With RPBE//rev-vdW-DF2, we obtain for NH₂N(a) → NH₂(a) + N(a) on the Ir(211) facet an activation barrier from the adsorbed reactant of 0.70 eV.

Calculations on the reaction SiCl2I* → SiClI* + Cl* on Mo/Si-terminated tetragonal MoSi2(110) with rev-vdW-DF2 (remark: this method missed its lab check) yield an activation barrier from the adsorbed reactant of 0.08 eV.

Calculations on CF₃CHO(a) → CF₃CO(a) + H(a) on the Ru(0001) facet with RPBE//rev-vdW-DF2 yield an activation barrier from the adsorbed reactant of 0.21 eV and an energy of the transition state relative to the gas-phase reactant of -0.23 eV.

Calculations on the dissociation step *COOH → *CO + *OH on the (111) facet of Rh with optB88-vdW//rev-vdW-DF2 (remark: the same calculation in rev-vdW-DF2 missed its lab check) yield an activation barrier from the adsorbed reactant of 0.46 eV.

Calculations on the reaction CH3C(CH2)NCHC* → CH2C(CH2)NCHC* + H* on Ni-terminated δ-Ni2Si(100) (axes b < a < c) with optB88-vdW//rev-vdW-DF2 (remark: the same calculation in rev-vdW-DF2 missed its lab check; the surface itself rearranges) yield an activation barrier from the adsorbed reactant of 0.98 eV.

With r2SCAN+rVV10//rev-vdW-DF2, we obtain for the bond-breaking step that turns adsorbed SiCl₃ into adsorbed SiCl₂ plus chlorine adatom on Co/Si-terminated CoSi(100) (remark: the same calculation in rev-vdW-DF2 missed its lab check; the slab's lower magnetic state isn't used) an activation barrier from the adsorbed reactant of 0.09 eV.

Calculations on the bond-breaking step that turns adsorbed SiHF₃ into adsorbed SiF₃ plus hydrogen adatom on Ni/Si-terminated NiSi(111) with optB88-vdW//rev-vdW-DF2 (remark: the same calculation in rev-vdW-DF2 missed its lab check) yield an activation barrier from the adsorbed reactant of 0.44 eV and an energy of the transition state relative to the gas-phase reactant of 0.13 eV.

Calculations on CHCCH(a) → CHCC(a) + H(a) on the Mo(321) facet with optB88-vdW//rev-vdW-DF2 (remark: the same calculation in rev-vdW-DF2 missed its lab check) yield an activation barrier from the adsorbed reactant of 0.67 eV.